Computed values

When marcasite-type RuTe2 (Pnnm) is calculated with r2SCAN, the distance to the next valence band is 0.56 eV.
When C13H17NO2Se (P-1) is calculated with r2SCAN+rVV10, the distance to the next valence band is 0.02 eV.
We ran r2SCAN+rVV10 on Hf1 Na4 Te4 (I-42m, No. 121) and found that its distance to the next valence band is 0.00 eV.
When Hf3N4 (R-3m) is calculated with r2SCAN, the distance to the next valence band is 1.21 eV.
We ran r2SCAN+rVV10 on Cs3Tl2Cl9 (R-3c) and found that its distance to the next valence band is 0.00 eV.
We ran r2SCAN+rVV10 on As1 Ba6 Bi2 Sb1 (P21/c, No. 14) and found that its distance to the next valence band is 0.00 eV.
We ran r2SCAN+rVV10 on H8 O8 P2 (Pccn, No. 56) and found that its distance to the next valence band is 0.00 eV.
We ran r2SCAN on Ba1 O6 Pt1 W1 (P312, No. 149) and found that its distance to the next valence band is 0.35 eV.
We ran r2SCAN+rVV10 on C8H9BF5NS (P-1) and found that its distance to the next valence band is 0.08 eV.
We ran r2SCAN on O8 P2 Tl3 Y1 (P-3m1, No. 164) and found that its distance to the next valence band is 0.00 eV.
When Ca3 N6 Th1 Zr2 (C2/m, No. 12) is calculated with r2SCAN, the distance to the next valence band is 0.05 eV.
When Ag1 Bi1 Cs2 (Cmcm, No. 63) is calculated with r2SCAN+rVV10, the distance to the next valence band is 0.09 eV.
We ran r2SCAN on CuScS2 (Pnma) and found that its distance to the next valence band is 0.00 eV.
When Ba1 Ni1 O6 Te1 (P312, No. 149) is calculated with r2SCAN+U, the distance to the next valence band is 0.09 eV.
When SrGa4O7 (C2/c) is calculated with r2SCAN, the distance to the next valence band is 0.44 eV.
We ran r2SCAN on CsK2NpO5 (Immm) and found that its distance to the next valence band is 0.01 eV.